Compound; Space group; Functional; Net magnetic moment [μB/atom]
Be2SiTe4; I-42m; r2SCAN+rVV10; 0.00